DFT results

[GGA-PBEsol] MnFePdNi5 (P4/mmm): D(E) averaged from about 0.4 eV below to about 0.4 eV above E_F = 0.778 states/eV per atom, spin polarization near the Fermi level = -26.78 %, highest spin moment of any atom = 3.425 Bohr magnetons
[GGA-PBEsol] tetragonal Ca2VTaO6 (P4/mmm, no. 123): D(E) averaged from about 0.4 eV below to about 0.4 eV above E_F = 0.256 states/eV per atom, spin polarization near the Fermi level = 55.50 %, highest spin moment of any atom = 1.254 Bohr magnetons
[PBE+D3(BJ)] HfTiSe2Te2 (P2/m), Br substituting for Se, 1 in 8: D(E) averaged from about 0.4 eV below to about 0.4 eV above E_F = 0.357 states/eV per atom
[r2SCAN+D3(BJ)-ATM] rhombohedral Hf4Ti3N7 (R-3m, no. 166): D(E) averaged from about 0.4 eV below to about 0.4 eV above E_F = 0.343 states/eV per atom
[r²SCAN] orthorhombic scandium diboride (Cmmm, no. 65): D(E) averaged from about 0.4 eV below to about 0.4 eV above E_F = 0.265 states/eV per atom
[GGA-PBEsol] B2 MgSc, neutral Sc-on-Mg antisite, 32-atom supercell: D(E) averaged from about 0.4 eV below to about 0.4 eV above E_F = 1.235 states/eV per atom
[GGA-PBEsol] Ti4AlSi4Ge3 (C2): D(E) averaged from about 0.4 eV below to about 0.4 eV above E_F = 0.442 states/eV per atom, mixing enthalpy with respect to Fdd2 TiSiGe and Fdd2 TiAlSi = -10.19 meV per atom
[PBE+U] rhombohedral BaReO3 (R-3m, no. 166), +1.5% biaxial strain in the (111) plane, indexed on the ordered cell: D(E) averaged from about 0.4 eV below to about 0.4 eV above E_F = 0.591 states/eV per atom
[GGA-PBEsol] BePbAsP (R3m): D(E) averaged from about 0.4 eV below to about 0.4 eV above E_F = 0.143 states/eV per atom
[PBE+D3(BJ)] rhombohedral MgSnAs2 (R3m, no. 160), C dopant on an As site (next to 3 Mg and 1 Sn), sublattice concentration 1/14 (remark: doubtful): D(E) averaged from about 0.4 eV below to about 0.4 eV above E_F = 0.185 states/eV per atom
[GGA-PBE] rhombohedral Li2RhPtGa4 (R-3m, no. 166), Pd dopant on a Rh site, 25% palladium-substituted, +2% equibiaxial strain in (0001) ∥ cubic {111}: D(E) averaged from about 0.4 eV below to about 0.4 eV above E_F = 0.304 states/eV per atom
[r²SCAN] monoclinic molybdenum monoboride (C2/c, no. 15), W dopant on a Mo site, sublattice concentration 1/14: D(E) averaged from about 0.4 eV below to about 0.4 eV above E_F = 0.407 states/eV per atom